Crystal, Case, Functional, Remark, Isotropic hyperfine coupling constant of ¹⁷⁷Hf [MHz], b(¹⁷⁷Hf) in A∥ = a + 2b [MHz]
baddeleyite-type HfO₂, "H–F complex (Hᵢ–Fᵢ), charge -1, spin 1/2, about C1 symmetry, nucleus: Hf with 7 O at 2.05 to 2.22 Å, 3.39 Å from the atom with the most spin", PBEsol on HSE06 geometries, "hardly checked against measurements for such a metal; this charge is never the stable one; the orbital term is left out, and may be large; the isotropic part lacks core polarization", 15.5, -0.97